First-principles data

amorphous SiO2 surface at a coverage of 4.1 Si-CH3 groups per nm², C atom (in a molecule with no bond to the surface; bonded to N and 2 C; C-N 1.38 Å, C-C 1.40 to 1.41 Å) of intact adsorbed benzotriazole, at a coverage of 0.69/nm² by r2SCAN+rVV10 (remark: one small patch, and a learned potential made the glass) → height above the adsorbate-free surface's top heavy atom -0.4 Å